Computed values

compound  space group  case  functional  remark  result
strontium dodecahydro-closo-dodecaborate  P31c, trigonal  holes in the valence band  r²SCAN + spin-orbit coupling  The holes are so heavy that they may hop rather than move in bands, which the calculation assumes  Seebeck coefficient (1e+18 cm⁻³ doping, 600 K) 840 μV K⁻¹; Seebeck coefficient (1e+19 cm⁻³ doping, 600 K) 642 μV K⁻¹; Seebeck coefficient (1e+20 cm⁻³ doping, 600 K) 443 μV K⁻¹; Seebeck coefficient (1e+21 cm⁻³ doping, 600 K) 243 μV K⁻¹
V$_{5}$B$_{6}$  Cmmm, orthorhombic  -  r2SCAN  -  dimensionless electron–phonon coupling (EPC) strength λ 0.24; partial λ of the lowest three phonon branches relative to λ$_{tot}$ 14 %; superconducting T$_{c}$ 0.00 K; superconducting Tc from anisotropic theory 0.00 K; phonon-enhanced Sommerfeld coefficient 11 mJ/(K² mol of formula units); electronic density of states N(E$_{F}$) for both spin directions 0.34 per eV per atom